DFT results

BInP2 in R3m, No. 160 | PW91 | ΔEf: 0.11 eV per atom
Sc3Al2BN6 in Cm | optB88-vdW (remark: doubtful: it includes the strain energy of another functional's geometry) | ΔEf: -1.53 eV per atom
PbHfO3 in P4mm | DFT-LDA | ΔEf: -2.92 eV per atom
Ag2BrF in P4/mmm, No. 123 | PET-MAD-S 1.6 (machine-learned potential) | ΔEf: -0.77 eV per atom
In2Ni4Rb in I4/mcm, No. 140 | GGA-PBE | ΔEf: 0.07 eV per atom
AlCuF4 in Cmmm, No. 65 | DFT-LDA | ΔEf: -2.82 eV per atom
BiGaSe2Te in R3m | PET-MAD-S 1.6 (machine-learned potential) (remark: doubtful: it includes the strain energy of another functional's geometry) | ΔEf: -0.36 eV per atom
TaMoIr2 in P4/mmm | GGA-PBEsol | ΔEf: -0.45 eV per atom
LiBiO3 in R3c | GGA-PBE | ΔEf: -1.21 eV per atom
Pb2ZrTiO6 in Pmm2 | DFT-LDA (remark: doubtful: it includes the strain energy of another functional's geometry) | ΔEf: -2.74 eV per atom
CoCr6N2Ru in P4/mmm, No. 123 | GGA-PBE | ΔEf: -0.14 eV per atom
In2NbO8Ta in I-4m2, No. 119 | MACE-MPA-0 (machine-learned potential) | ΔEf: -2.12 eV per atom
HfMgO6PbTi in F-43m, No. 216 | GGA-PBEsol | ΔEf: -2.50 eV per atom
hexagonal BiK3 in P6_3/mmc, No. 194 | r²SCAN | ΔEf: -0.51 eV per atom [experimental value: formation enthalpy = -54.1 kcal/mol (Na3Bi type, 298 K)]
LaMg2Ni9 in R-3m, No. 166 | GGA-PBE (remark: doubtful: it includes the strain energy of another functional's geometry) | ΔEf: -0.22 eV per atom
NaNbO3 in R3c, No. 161 | r²SCAN | ΔEf: -2.74 eV per atom [experimental value: NaNbO3 (orthorhombic, Pbcm): formation enthalpy = -1287 kJ/mol (298 K)]
Hf2O9Pb3Zr in P-3m1, No. 164 | MACE-MPA-0 (machine-learned potential) | ΔEf: -2.65 eV per atom
corundum-type Mg4O9Ta2 | TPSS | ΔEf: -2.89 eV per atom
rhombohedral KIO3 in R3m, started as R3m | PBE+D3 | ΔEf: -0.86 eV per atom [experimental value: KIO3 (monoclinic): formation enthalpy = -1.054 eV/atom (298 K)]
AlCdInO4 in R3m, No. 160 | GGA-PBEsol | ΔEf: -1.96 eV per atom
TaNbN2 in P3m1 | GGA-PBE | ΔEf: -0.75 eV per atom
Cs2F9KMn3 in R3m, No. 160 | PBE+U | ΔEf: -2.98 eV per atom
HfMo5N6 in P-31m, No. 162 | GGA-PBE (remark: doubtful) | ΔEf: -0.55 eV per atom
HfCr4C5 in R-3m | GGA-PBEsol | ΔEf: -0.07 eV per atom
Ca4OPSb in I4mm, No. 107 | MACE-MPA-0 (machine-learned potential) | ΔEf: -1.69 eV per atom
AlO4Ta in P-4m2, No. 115 | r²SCAN (remark: doubtful: it includes the strain energy of another functional's geometry) | ΔEf: -3.01 eV per atom
CrO3Y in Pnma, No. 62 | AM05 (remark: not the ground state; doubtful: it includes the strain energy of another functional's geometry) | ΔEf: -2.84 eV per atom
GeMoSi in I4mm, No. 107 | MACE-MPA-0 (machine-learned potential) | ΔEf: -0.30 eV per atom
fluorite-type H2Sc | PET-OMat-S (machine-learned potential) | ΔEf: -0.69 eV per atom [experimental value: formation enthalpy = -200 kJ/mol, or -0.691 eV/atom]
Ge7KNa in P3m1, No. 156 | PET-OMat-S (machine-learned potential) | ΔEf: 0.04 eV per atom
Hg2ZnS3 in C2 | PBE+D3 (remark: doubtful: it includes the strain energy of another functional's geometry) | ΔEf: -0.38 eV per atom
LiNaSe in P4/nmm, No. 129 | PET-MAD-S 1.6+D3(BJ) (machine-learned potential) | ΔEf: -1.36 eV per atom